Simulation summary

Mo7 O56 P16 Ru1 [#2] was studied in r2SCAN+U, where its D_calc equals 3.48 g/cc and its energy relative to competing phases equals 6 meV/atom.
Ba1 Nb2 O6 [#20] was studied in HSE06, of the electrons alone, at long wavelengths, where its linear birefringence equals 0.077 and its refractive index equals 2.107.
Within r2SCAN+rVV10, As1 O2 [#62] is found to have a calculated minimum direct band gap of 4.68 eV.
Within evGW0 from r2SCAN, Au1 Cd1 Cs1 S2 [#67] is found to have a smallest direct gap from eigenvalue self-consistent GW0 of 4.20 eV.
Within HSE06 hybrid DFT, Al1 As2 Na3 [#72] is found to have a calculated energy band gap of 1.72 eV.
Within r2SCAN meta-GGA, Fe1 Mn2 Sn1 [#44] is found to have a bulk modulus B0 of 92 GPa.
The (100) face of pyrite-type MgSe2 [#205] was studied in r2SCAN meta-GGA, where its ionization potential (IP) equals 5.67 eV.
The (001) surface of RuZn16Sn15As24N8 [P1] was studied in r2SCAN meta-GGA, where its specific surface energy equals 0.72 J/m2.